1. reactant complex of the gas-phase ligand exchange Ir(C2H4)2Cp + Al(CH3)3 → Ir(C2H4)2(CH3) + Al(CH3)2Cp, 2S+1 = 1: PW6B95-D3(BJ)//ωB97X-D3(BJ) (remark: not checked against measurements) relative enthalpy at 298 K (vs. separated reactants) -59.5 kJ mol⁻¹
2. pre-reactive complex of the abstraction AlCl3 + SiH3 → AlCl2 + SiH3Cl in the gas phase, S = 1/2: PBE0-D3(BJ)//ωB97X-D3(BJ) (remark: not checked against measurements) relative enthalpy at 298 K (vs. separated reactants) -51.9 kJ mol⁻¹
3. intermediate of the gas-phase protolysis Ir(acac)(cod) + HI → Ir(cod)I + Hacac, singlet, whose only reacting bonds are the old Ir-O and the new Ir-I, off the path; Hacac: acetylacetone (enol), acac: acetylacetonate, cod: 1,5-cyclooctadiene: PW6B95-D3(BJ)//ωB97X-D3(BJ) (remark: not checked against measurements) relative enthalpy at 298 K (vs. separated reactants) -82.5 kJ mol⁻¹
4. product complex of the gas-phase reaction Si(CH3)3(N(CH3)2) + HOSiH2OSiH2OH → Si(CH3)3(OSiH2OSiH2OH) + HN(CH3)2, singlet; second reactant: a molecular model of a pair of neighbouring silanols; surface modeled: silica: r2SCAN-D4//ωB97X-D3(BJ) (remark: not checked against measurements) relative enthalpy at 298 K (vs. separated reactants) -129.3 kJ mol⁻¹
5. the product complex of the gas-phase oxygen transfer WO2Cl2 + CO → WOCl2 + CO2, singlet: PW6B95-D3(BJ)//ωB97X-D3(BJ) (remark: not checked against measurements; strong spin-orbit coupling is left out) relative enthalpy at 298 K (vs. separated reactants) 57.3 kJ mol⁻¹
6. the reactant complex of the gas-phase reaction HfCp2Cl2 + B(OH)(OSiH3)2 → Hf(OB(OSiH3)2)Cp2Cl + HCl, singlet; second reactant: a molecular model of boron's hydroxyl; surface modeled: silica: PW6B95-D3(BJ)//ωB97X-D3(BJ) (remark: not checked against measurements) relative enthalpy at 298 K (vs. separated reactants) -30.6 kJ mol⁻¹
7. intermediate minimum on the potential energy surface for the gas-phase ligand exchange TaCl5 + AlH(CH3)2 → TaHCl4 + Al(CH3)2Cl, singlet spin state, old bonds retained alongside the new: ωB97M-V//ωB97X-D3(BJ) (remark: not checked against measurements) relative enthalpy at 298 K (vs. separated reactants) -136.6 kJ mol⁻¹
8. intermediate of the gas-phase reaction HfCpCl3 + SiH3OSiOSiH3 → Hf(SiCl(OSiH3)2)CpCl2, singlet, with both the old and the new bonds; second reactant: a molecular model of a twofold Si, which is a silylene; surface modeled: silica: ωB97M-V//ωB97X-D3(BJ) (remark: not checked against measurements) relative enthalpy at 298 K (vs. separated reactants) -81.0 kJ mol⁻¹
9. reactant complex (RC) for the ligand-exchange reaction AlF3 + SiCl4 → AlClF2 + SiCl3F in the gas phase, 2S+1 = 1: r2SCAN-D4//ωB97X-D3(BJ) (remark: not checked against measurements) relative enthalpy at 298 K (vs. separated reactants) -44.0 kJ mol⁻¹
10. entrance-channel complex of the gas-phase NbCl5 + N2H4 → Nb(NH2NH)Cl4 + HCl protolysis, 2S+1 = 1: r2SCAN-D4//ωB97X-D3(BJ) (remark: not checked against measurements) relative enthalpy at 298 K (vs. separated reactants) -116.4 kJ mol⁻¹
11. entrance-channel complex of the gas-phase Al(C2H5)3 + HCOOH → Al(C2H5)2(HCOO) + C2H6 protolysis, 2S+1 = 1: ωB97M-V//ωB97X-D3(BJ) (remark: not checked against measurements) relative enthalpy at 298 K (vs. separated reactants) -82.6 kJ mol⁻¹
12. reactant complex of the gas-phase abstraction Ir(EtCp)(chd) + OH → Ir(cyclo[C(CHCH3)CHCHCHCH])(chd) + H2O, doublet; chd: 1,3-cyclohexadiene: PW6B95-D3(BJ)//ωB97X-D3(BJ) (remark: not checked against measurements) relative enthalpy at 298 K (vs. separated reactants) -64.2 kJ mol⁻¹